When CuRuO4 (I41/a) is calculated with r2SCAN+U+rVV10, the mean ε2 over 800–2500 nm (interband only, no Drude term) is 7.3.